Crystal, Space group, Method, Remark, Formation energy [eV/atom]
HfZrRh2As2, R3m, r²SCAN, -, -1.13
Hf2ZrRuN4, P4mm, rVV10, doubtful: it includes the strain energy of another functional's geometry, -1.22